Simulation summary

When A15 PtV3 [Pm-3n] is calculated with DFT (LDA), the N(E) within ~0.4 eV of EF is 1.274 states/eV per atom. When the neutral H interstitial (H_{i}) in Sn3AlIr4La2 [P-4m2] (calculated in a cell of 30 atoms) is calculated with r2SCAN+rVV10, the N(E) within ~0.4 eV of EF is 0.535 states/eV per atom. When substitutional As on the Ge site (AsGe) in AlTa4Ge [I422] (site fraction 1/4) is calculated with DFT (r2SCAN), the N(E) within ~0.4 eV of EF is 0.579 states/eV per atom. When Cu3NiPt2 [I4_1/amd] is calculated with optPBE-vdW, the N(E) within ~0.4 eV of EF is 0.907 states/eV per atom. We ran DFT (LDA) on Ni substituting for Al in ScAl2Si [P4/mmm] (1 in 16) (remark: doubtful: the result may owe much to the strain of another method's geometry) and found that its N(E) within ~0.4 eV of EF is 0.434 states/eV per atom. We ran r2SCAN+SOC on substitutional P on the C site (PC) in GaTi6C [R-3] (site fraction 1/4) and found that its N(E) within ~0.4 eV of EF is 0.961 states/eV per atom. When Al3ZnBa [I4mm] is calculated with hybrid DFT (HSE06), the N(E) within ~0.4 eV of EF is 0.291 states/eV per atom. We ran vdW-DF-cx on Sc5Si3 [P6_3/mcm] and found that its N(E) within ~0.4 eV of EF is 0.700 states/eV per atom. When a neutral missing Ge atom (VGe) in Pd2BaGe [P6_3/mmc] (calculated in a cell of 32 atoms) is calculated with r2SCAN+SOC, the N(E) within ~0.4 eV of EF is 0.529 states/eV per atom. We ran TM on V2NbTa2N5 [P3m1] and found that its N(E) within ~0.4 eV of EF is 0.133 states/eV per atom. When Zr2TiMoC4 [R3m] is calculated with BEEF-vdW, the N(E) within ~0.4 eV of EF is 0.298 states/eV per atom. We ran v2-sregTM on Ag substituting for Al in MoSi2-type Au2Al [I4/mmm] (1 in 9) and found that its N(E) within ~0.4 eV of EF is 0.253 states/eV per atom.